Q: What does r2SCAN+rVV10 shifted to the HSE06 gap give for RbLuZnS3 in Cmcm?
A: The refractive index along the a axis at 589 nm is 2.29, the refractive index nb at 589 nm is 2.17 and the n (E ∥ c, λ = 589 nm) is 2.30.